DFT results

Within PBEsol, rhombohedral CrH3Li3O3 (space group R3) (same cell size and shape as Li3MoO3H3) is found to have a B0 of 24 GPa.